DFT results

## Hf4NiGe4(1 1 0) slab (space group C2/m, No. 12), slab thickness = 10.4 Å
HSE results
density of states within about 0.2 eV of the Fermi level: 0.431 states/eV per atom

## YMo2W2Cu3O12 (space group C2/m)
HSE results
net moment: 0.23 μB per atom

## TiNi2Si3 (space group I4/mmm, No. 139), point defect Zn_Ni (5-fold site), 1 out of 16
r²SCAN results
lattice constant a: 3.726 Å
lattice constant c: 23.18 Å
mean distance from the doped site to its 5 nearest neighbours: 2.317 Å
change in volume per atom: 0.930 %

## Fe3Si (space group Fm-3m, No. 225), substitutional vanadium on the Fe site (next to 8 Fe), 1 out of 24
r²SCAN results
remark: doubtful
density of states within about 0.4 eV of the Fermi level: 0.731 states/eV per atom
spin polarisation near the Fermi level: -37.29 %
net spin moment of the cell: 47 μB
largest spin moment on one atom: 2.667 μB

## Cd2PbGeP4 (space group I-4)
LDA results
bulk modulus: 71 GPa

## ZnInGa, (001)-oriented film, slab thickness of about 12 Å, indexed in the ordered cell, Ga atoms nearest the surface replaced with Al
r²SCAN results
remark: doubtful
work function: 3.83 eV

## LaY5Ir2O14 (space group C2/m, No. 12)
r2SCAN+rVV10 results
remark: doubtful: it includes the strain energy of another functional's geometry
energy of formation: -2.99 eV per atom

## Ga3AlBAs5(1 0 0) slab (space group Imm2, No. 44), slab thickness = 3.8 Å
r2SCAN+D3(BJ) results
ionization potential: 5.23 eV

## BiTeO3I (space group P21/c), Sn substituting for Bi, 1 in 4
ωB97X results
calculated gap between filled and empty levels: 5.312 eV
net spin moment of the cell: 1 μB
largest spin moment on one atom: 0.388 μB

## Pt7PdGe3Si5 (space group Pm, No. 6)
r2SCAN+SOC results
density of states within about 0.4 eV of the Fermi level: 0.256 states/eV per atom

## BaCaAs2 (space group P-6m2), Ge substituting for As, 1 in 16
optB88-vdW results
calculated gap between filled and empty levels: 0.000 eV

## W2Mo3S9Se, neutral point defect Se_S (site 1 of 9) in a sheet, supercell of 30 atoms
r²SCAN results
remark: doubtful
ionization potential: 5.82 eV

## Al2Se3 (space group P3m1), neutral Se vacancy (site 2 of 3), 45-atom cell, Se-rich
PBEsol+D3 results
remark: doubtful: it includes the strain energy of another functional's geometry
defect formation energy: 3.48 eV

## Zr3Pt4Si4 (space group Immm, No. 71), neutral point defect B_i, vs. pure elements, 33 atoms/cell
PET-MAD-S 1.6 (machine-learned potential) results
defect formation energy: 2.17 eV

## LiZnPO4(1 0 0) slab (space group I-4, No. 82), slab thickness = 4.7 Å
vdW-DF3-opt1 results
electron affinity: 3.94 eV

## Rb2NaCrCl6 (space group Fm-3m, No. 225), point defect Zn_Cr, 1 out of 4
GGA-PBEsol results
substitution energy: 1.42 eV

## La4Ag2O(1 0 0) slab (space group I4/mmm, No. 139), slab thickness = 12.4 Å
r2SCAN+D4 results
density of states within about 0.2 eV of the Fermi level: 1.054 states/eV per atom

## LuCuIn (space group P31m, No. 157), point defect Ca_Lu, 1 out of 9
r2SCAN+rVV10 results
density of states within about 0.4 eV of the Fermi level: 0.390 states/eV per atom

## monoclinic YNbO4, point defect Ba_Nb, 1 out of 4
GGA-PBEsol results
lattice constant a: 7.398 Å
lattice constant b: 11.21 Å
lattice constant c: 5.321 Å
mean distance from the doped site to its 4 nearest neighbours: 2.514 Å
change in volume per atom: 7.246 %

## hcp Sn(11-20) slab (space group P63/mmc, No. 194), slab thickness = 11.8 Å
HSE results
remark: doubtful
density of states within about 0.2 eV of the Fermi level: 0.501 states/eV per atom

## Pd6Al5(0 0 1) slab (space group Immm, No. 71), slab thickness = 12.9 Å
r²SCAN results
work function: 4.82 eV

## Ta5Ru, (010) film, about 14 Å thick ({110} on the underlying cubic axes), with Nb for the outermost Ta
MS-B86bl results
work function: 4.41 eV

## In2GaAlN2P2 (space group P1, No. 1)
r²SCAN results
volume: 17.5 Å³ per atom

## InGaB2P4 (space group Amm2, No. 38)
GGA-PBEsol results
density of states within about 0.4 eV of the Fermi level: 0.045 states/eV per atom